PBEsol+D3(BJ) gives Cd3HgTe4 (P-43m) (remark: doubtful: it includes the strain energy of another functional's geometry) an E_mix (ref. CdTe and HgTe, both F-43m) of 2.715 meV atom⁻¹.